Calculated properties

With PBEsol, we obtain for wurtzite AlN with 50% Lu on the cation sublattice (stress-free, one quasi-random Al24Lu24N48 cell, uniform polarization reversal through the layered hexagonal structure) (remark: not checked against measurements) a polarization reversal barrier of 81.7 meV per formula unit, an energy difference between the reversed and initial states at fixed dopant positions of 4.1 meV per formula unit and a half the switched polarization along c of 88.7 μC/cm2. With r2SCAN+rVV10, we obtain for an unsupported 8-cation-layer (101) slab cleaved from ferroelectric o-ZrO2 (Pca21) (polar axis c, at -1.5% biaxial strain, bare, faces named by its polarization as cut) (remark: not checked against measurements) an excess energy of the equally strained parent bulk over the zero-strain bulk monoclinic polymorph (P21/c) of 53.3 meV per cation.